Calculated properties

With DFT-LDA, we obtain for Ti4GaC2O (P-6m2) (remark: doubtful: it includes the strain energy of another functional's geometry) a formation energy of -1.4 eV/atom.

Calculations on In2SnN (P63/mmc) with MACE-MPA-0 (machine-learned potential) yield a formation energy of 0.2 eV/atom.

Calculations on Au3AlSbBi (P21/m) with PET-MAD-S 1.6 (machine-learned potential) (remark: doubtful: it relaxed to a cell whose proportions differ from the given one's by over 8%) yield a formation energy of -0.1 eV/atom.

Calculations on CoAgSb6 (R-3) with HSE yield a formation energy of 0.2 eV/atom.

Calculations on Hf4WS4Se6 (P3m1) with DFT-LDA (remark: doubtful: it includes the strain energy of another functional's geometry) yield a formation energy of -1.2 eV/atom.

With GGA-PBEsol, we obtain for PtPdNiGa (Pmmm) a formation energy of -0.4 eV/atom.

Calculations on SnPb4S2Te3 (I4mm) with PET-OMAD-S (machine-learned potential) yield a formation energy of -0.4 eV/atom.

With GGA-PBEsol, we obtain for TaRu3 (Pm-3m) a formation energy of -0.2 eV/atom.

With revTPSS, we obtain for Cu5AgP (P4/mmm) (remark: doubtful: it includes the strain energy of another functional's geometry) a formation energy of 0.1 eV/atom.

With SevenNet-l3i5 (machine-learned potential), we obtain for SnHg3STe3 (P3m1) a formation energy of -0.2 eV/atom.

Calculations on CuSiP2 (I-42d) with HSE (remark: doubtful: it includes the strain energy of another functional's geometry) yield a formation energy of -0.1 eV/atom.

Calculations on HfIrIn5 (P4/mmm) with MS-B86bl yield a formation energy of -0.2 eV/atom.

Calculations on MnSn4 (Fmmm) with MACE-MPA-0 (machine-learned potential) yield a formation energy of 0.0 eV/atom.

Calculations on Cu2ZnGeTe4 (Ama2) with SG4 yield a formation energy of -0.1 eV/atom.

With PBEsol+D3, we obtain for BaCaMg4As4 (Cmmm) a formation energy of -0.8 eV/atom.

With HSE, we obtain for AuGaS2 (I-42d) a formation energy of -0.4 eV/atom.

Calculations on CdCoSe2 (P-4m2) with r2SCAN+rVV10 (remark: not the ground state) yield a formation energy of -0.2 eV/atom.

With r²SCAN, we obtain for In7GaAs4P4 (Pm) a formation energy of -0.4 eV/atom.

Calculations on ScAgIn2 (Pm-3m) with MACE-MPA-0 (machine-learned potential) yield a formation energy of -0.2 eV/atom.

With GGA-PBEsol, we obtain for ZrPd2In (Fm-3m) a formation energy of -0.7 eV/atom.

Calculations on SnPt2S2Se4 (P-3m1) with r2SCAN+D3(BJ) yield a formation energy of -0.5 eV/atom.

With GGA-PBEsol, we obtain for CaOsFeP2 (I-4m2) a formation energy of -0.8 eV/atom.

With HSE, we obtain for Ag4PbBi (F-43m) a formation energy of 0.0 eV/atom.

Calculations on La2Pt8NiPd (P6/mmm) with r²SCAN yield a formation energy of -0.8 eV/atom.